Q: What does PBEsol give for O3TiY in Pm-3m, #221?
A: The density of states within about 0.2 eV of the Fermi energy is 0.385 states/eV per atom.